Computed values

[DFT-PBEsol] AgCu4Gd (space group F-43m), neutral point defect H(i), 24-atom host supercell: density of states within about 0.4 eV of the Fermi level = 0.459 states/eV per atom, spin polarisation near the Fermi level = -9.67 %, net spin moment of the cell = 28.66 μB
[r2SCAN+SOC] CuIn3La3Rh2 (space group P-62m): energy of formation = -0.7 eV/atom
[GAM] Rh5Ti6V(010) slab (space group Cmmm), d_slab = 19.3 Å (remark: doubtful: it includes the strain energy of another functional's geometry): surface energy = 2.1 J/m2
[r2SCAN+SOC] Zr3Ti2TaN6 (space group C2/m), (010) surface, 4.7 Å film (remark: doubtful: it includes the strain energy of another functional's geometry): surface energy = 2.7 J/m2
[r2SCAN-L] A15 SiW3: energy of formation = 0.0 eV/atom
[DFT-r2SCAN] Al4BaO7 (space group C2/c), point defect Si(Al) (site 2 of 2), 1/8 substitution: lattice constant a = 13.23 Å, lattice constant b = 9.290 Å, lattice constant c = 5.619 Å, mean distance from the doped site to its 4 nearest neighbours = 1.647 Å, change in volume per atom = 0.815 %
[DFT-PBEsol] Pd3Te2 (space group Cmcm): volume = 19 Å³/atom
[DFT-HSE06] TiTa2NbC4 (space group I-4m2), (100) surface, 11.0 Å film: density of states within about 0.2 eV of the Fermi level = 0.320 states/eV per atom
[DFT (LDA)] HSe2V, neutral point defect Vac(V) in a sheet, 48-atom host supercell (remark: doubtful): work function = 5.6 eV
[DFT-HSE06] AgF12Nb2, 2D sheet: calculated widest gap near the Fermi level = 4.699 eV, calculated gap between filled and empty levels = 0.000 eV
[PBEsol+SOC] Fe7Ni2, film with its surfaces parallel to the (0001) planes, ~7 Å slab cut parallel to the {111} planes of the cubic parent structure: work function = 4.1 eV
[DFT-HSE06] Ir2La4Rh(001) slab (space group C2/m), d_slab = 12.6 Å: calculated band gap = 0.0 eV